First-principles data

[HSE] Be-doped wurtzite Al0.67Sc0.33N with 12.5% cation substitution and compensating N vacancies on 4.17% of N sites, fully relaxed, single Al26Sc16Be6N46 SQS: static permittivity perpendicular to c (at fixed strain) = 9.54, static permittivity along c (at fixed strain) = 15.06